hexagonal Ti4InC2O (space group P-6m2) by MACE-MPA-0 (machine-learned potential) (remark: without LO-TO splitting) → top zone-centre optical mode 519 1/cm